Calculated properties

crystal  case  theory  remark  electric quadrupole coupling constant C_Q of the O-17 nucleus [MHz]  asymmetry η_Q of the quadrupole coupling tensor
amorphous phase of InGaZnO4 (270 K/ps quench)  O atom (bonded to 2 In and 1 Ga; 3.46 Å from the defect) at an O vacancy with one H 3.5 Å away (charge -1; as H on metal; the missing O was bonded to 1 In and 3 Zn; the metals nearest to the vacant site are In at 1.6 Å, In at 1.8 Å, Zn at 2.0 Å, Zn at 3.6 Å and In at 3.9 Å)  r²SCAN  such values missed their lab check; a learned potential made the glass; metals trap two of the electrons, and in HSE06 such forms are almost never as stable as charge +1; includes a lasting rearrangement of the glass  4.62  0.49